{"compound": "ZnInGaO4", "space_group": "R3m", "system": "Mn on Ga's site, ordered model, neutral, 4 unpaired electrons, 1e20 defects/cm³", "method": "r2SCAN + T-matrix and Boltzmann transport", "remark": "this method missed its lab check; leaves out scattering by the defect's spin or reorientation; the real, disordered material conducts heat much less well", "phonon thermal conductivity normal to the c-axis at 300 K [W m-1 K-1]": 26.4, "lattice thermal conductivity along the c axis at 300 K [W m-1 K-1]": 17.0}
{"compound": "Co(CH3C(O)CC(CH3)O)* → Co* + CH3C(O)CC(CH3)O* on Co/Si-terminated CoSi2(110)", "method": "r2SCAN+rVV10//rev-vdW-DF2", "remark": "the same calculation in rev-vdW-DF2 missed its lab check; the barrier may be too low, as DFT didn't follow the whole path", "barrier height from the adsorbed reactant to the transition state [eV]": 0.36}
{"compound": "hydrogen loss from adsorbed CH3OH (CH3OH* → CH2OH* + H*) on the Ru(0001) slab carrying 1.9 preadsorbed C5H4Me groups per nm²", "system": "1.59 nm² of surface per periodic cell", "method": "harmonic transition-state theory on RPBE//rev-vdW-DF2", "remark": "any barrier to entering the layer is left out", "log10 γ (reaction probability per gas-phase collision with the surface, no blocking by the layer, 300 °C)": -11.6}
{"compound": "4H-SiC", "space_group": "P63mc", "system": "Sc on Si's site next to Sc on Si's site, on the quasi-cubic site of Si and the quasi-cubic site of Si, net spin 0 μB at charge 0 and 1 μB at charge -1, in a metastable form at charge -1", "method": "hybrid DFT (HSE06)", "remark": "the spin is unsure; may be a broken-symmetry spin state", "E(0/−) - E_VBM [eV]": 0.51, "E_CBM - E(0/−) [eV]": 2.63}
{"compound": "Na-doped CdTe (F-43m, 2.3×10²⁰ cm⁻³, 1.56% of Cd sites substituted)", "system": "without spin-orbit coupling, r2SCAN+rVV10 cell size and shape kept as before doping, periodically spaced neutral dopants", "method": "LAK on r2SCAN geometries", "remark": "the same calculation in HSE06 missed its lab check", "increase in the optical absorption threshold energy [eV]": 0.172, "free-hole optical mass m_opt [m₀]": 0.639, "bare free-carrier plasmon energy [eV]": 0.698}
{"compound": "rutile GeO2 (P42/mnm) containing 1.5×10²¹ cm⁻³ substitutional Sb on Ge sites (4.17% site fraction)", "system": "neutral dopants in a periodic supercell, undoped r2SCAN lattice parameters, without SOC", "method": "LAK on r2SCAN geometries", "remark": "the same calculation in HSE06 missed its lab check", "conductivity effective mass along c (pristine host, rigid-band model, same electron density) [m₀]": 0.429, "optical effective mass perpendicular to the c axis (undoped host, rigid bands, same electron concentration) [m₀]": 0.527}
{"compound": "amorphous In-Zn oxide (In:Zn = 1:1)", "system": "In atom (bonded to 6 O; 3.35 Å from the defect) at an O vacancy with one H 2.2 Å away (charge -1; as H on metal; the missing O was bonded to 2 In and 1 Zn; the metals nearest to the vacant site are In at 1.6 Å, In at 1.8 Å, Zn at 2.3 Å, In at 3.2 Å and In at 3.3 Å)", "method": "LAK on r2SCAN geometries", "remark": "such values missed their lab check, which had only other elements; a learned potential made the glass; the structure isn't a minimum in HSE06; it may ionize in a larger cell; metals trap two of the electrons, and in HSE06 such forms are almost never as stable as charge +1", "¹¹⁵In NMR quadrupolar coupling parameter C_Q [MHz]": -163}
{"compound": "the reaction ZrBr4* + AlH2* → AlH2Br* + ZrBr3* on Al-terminated D023-ZrAl3(110)", "method": "rev-vdW-DF2", "zirconium-bromine distance in the activated complex (bond being broken) [Å]": 3.71, "Br···Al distance in the TS geometry (bond making) [Å]": 2.38, "magnitude of the imaginary frequency at the transition state in the rigid-slab approximation [cm^-1]": 34, "transition-state net Bader charge of the adsorbate [e]": -1.79, "zero-point energy correction to the forward activation energy [eV]": 0.01}